DFT results

r2SCAN+U+rVV10 run on TiCrBr₆ in P-31c finished: magnetization M = 0.00 μ_B/atom
r2SCAN meta-GGA run on GaNiTi in P-62m (remark: the magnetic order is undecided) finished: magnetization M = 0.12 μ_B/atom
r2SCAN meta-GGA run on Gd₂GeB₂O₈ in Pbcn (remark: the magnetic order is undecided) finished: magnetization M = 0.00 μ_B/atom
r2SCAN meta-GGA run on Mn₃₁AgN₃₂ in I4/mmm finished: magnetization M = 0.08 μ_B/atom
r2SCAN+D4 run on silicon monosulfide in Cmcm finished: magnetization M = 0.00 μ_B/atom
r2SCAN meta-GGA run on TaPdBa₄O₈ in Cmmm finished: magnetization M = 0.00 μ_B/atom
GGA-PBEsol run on SnB4O7 in Pmn21 finished: magnetization M = 0.00 μ_B/atom
r2SCAN+rVV10 run on Sn₂MgB₂O₈ in P-1 finished: magnetization M = 0.00 μ_B/atom